Computed values

Within DFT-r2SCAN, BaCo6As4 (barium cobalt arsenide) (I4/mmm) is found to have a mean Bader charge on barium atoms of 1.26 e, a mean Bader charge on cobalt atoms of 0.13 e and a mean Bader charge on arsenic atoms of -0.51 e.
Na3Ca2TaO6 (Fddd) was studied in DFT-r2SCAN, where its mh* along c equals 3.0 mₑ, its a-axis hole effective mass equals 3.8 mₑ and its mh* along b equals 12 mₑ.
Li2PdRhF8 (lithium palladium rhodium fluoride) (Cmmm) was studied in r2SCAN shifted to the HSE06 gap, where its refractive index n along [100] at λ = 589 nm equals 1.93, its refractive index nb at 589 nm equals 1.76 and its refractive index nc at 589 nm equals 2.37.
Mn4GeS8 (R-3m) was studied in DFT-r2SCAN, where its worst-axis ρ0λ equals 33.3 ×10⁻¹⁶ Ω m² and its transport spin polarisation equals 91 %.
Within DFT-r2SCAN, Sc8C3OSe3 (R-3m) is found to have a ⟨ε2^inter⟩ (800–2500 nm) of 10.
intermetallic La2Ni2Zn (C2/c) was studied in DFT-r2SCAN, where its magnitude of the Ni quadrupole coupling constant equals 26.0 MHz, its highest pure quadrupole resonance frequency of nickel equals 13.1 MHz, its zinc electric field gradient (Vzz) equals -3.91 ×10²¹ V/m², its EFG asymmetry parameter η at the Zn site equals 0.22, its magnitude of the Zn quadrupole coupling constant equals 11.5 MHz and its highest pure quadrupole resonance frequency of zinc equals 3.43 MHz.
Within DFT-r2SCAN, YbCoGa5 (P4/mmm) is found to have a volume-normalised absorption cross-section of a small spherical particle in water over 400–700 nm of 9.2 μm²/μm³ and a volume-normalised absorption cross-section of a small spherical particle in water over 700–1350 nm of 4.8 μm²/μm³.
Within DFT-r2SCAN, Pd6Si2B (P-62m) is found to have a worst-axis ρ0λ of 13.8 ×10⁻¹⁶ Ω m².
CuNpF6 (copper neptunium fluoride) (P-1) was studied in r2SCAN shifted to the HSE06 gap, where its long-wavelength refractive index equals 1.59, its electronic part of the relative permittivity (εel) equals 2.53, its real part of the complex refractive index at 589 nm equals 1.62, its zero-frequency electronic birefringence Δn(0) equals 0.060, its 589 nm birefringence equals 0.084 and its reciprocal dispersive power equals 21.
Au8Si (gold silicide) (I4/mmm) was studied in DFT-r2SCAN, where its partial DOS of Au 5d states at EF per eV and Au atom equals 0.10 and its partial DOS of Si 3p states at EF per eV and Si atom equals 0.60.
Mo2CrMn5B2 (molybdenum chromium manganese boride) (P4/mbm) was studied in DFT-r2SCAN, where its μ_Mo equals -0.05 μB.
UTaO5 (P2221) was studied in r2SCAN+U, where its closest Ta–O contact distance equals 1.80 Å and its closest U–O contact distance equals 2.04 Å.
intermetallic ZrNi15Sn4 (P4/mmm) was studied in DFT-r2SCAN, where its formation enthalpy equals -0.19 eV per atom.
CeRbON (R3m) was studied in DFT-r2SCAN, where its conduction-band density-of-states effective mass equals 14 mₑ, its conduction band effective density of states Nc at 300 K equals 1.3e+21 per cm³, its energy distance from the lowest conduction band to the next equals 0.20 eV, its hole effective mass mh* equals 3.7 mₑ, its density of states effective mass of holes equals 13 mₑ and its NV (300 K) equals 1.2e+21 per cm³.
Within r2SCAN+rVV10, C20H11F2NO2 (P-1) is found to have an effective mass of electrons of 20.00 mₑ.
Within r2SCAN+rVV10 shifted to the HSE06 gap, Tl3IBrF (P2_1/m) is found to have a refractive index at 589 nm at 35° to the c axis of 2.41, an index of refraction at 50° to the a-axis for a wavelength of 589 nm of 2.45 and a refractive index nb at 589 nm of 2.58.
monoclinic calcium gallate was studied in DFT-r2SCAN, where its stiffness coefficient c46 equals 5.8 GPa.
Within DFT-r2SCAN, NdBa2SbO6 (R-3) is found to have a number of electrons in occupied 5p states per Sb atom of 1.1, a VBM-referenced center of mass of the occupied Sb 5p partial DOS of -3.76 eV, a number of electrons in occupied 2p states per O atom of 5.1 and a VBM-referenced center of mass of the occupied O 2p partial DOS of -1.48 eV.
Within DFT-r2SCAN, Ca2ZnGe (calcium zinc germanide) (P2_1/m) is found to have a reflectance at 450 nm of 48 %, a reflectance at 550 nm of 54 %, a reflectance at 633 nm of 58 % and a reflectance at 650 nm of 59 %.
BiMnIrO6 (bismuth manganese iridium oxide) (P4_2nm) was studied in r2SCAN+U, where its net magnetization equals 0.00 μ_B/atom.
Within r2SCAN+rVV10, AlAsS3 (C2/m) is found to have a magnitude of the As quadrupole coupling constant of 145 MHz and a highest pure quadrupole resonance frequency of arsenic of 73.0 MHz.
Within r2SCAN+rVV10, PbKSCl (R3m) is found to have an effective mass of electrons of 0.49 mₑ.
NaClO4·2H2O (P-1) was studied in r2SCAN+rVV10 shifted to the HSE06 gap, where its index of refraction at 589 nm approximately perpendicular to the bc-plane equals 1.49, its refractive index n at 46° from [010] (λ = 589 nm) equals 1.50 and its refractive index at 589 nm at 20° to the c axis equals 1.51.
Within DFT-r2SCAN, Mg2Ru5AlP2 (magnesium ruthenium aluminum phosphide) (P4/mbm) is found to have an elastic shear modulus of 95.5 GPa, an E of 245 GPa, a ν of 0.28, a D_calc of 7.50 g/cc, a modulus of hydrostatic compression of 186 GPa and an A^U of 0.09.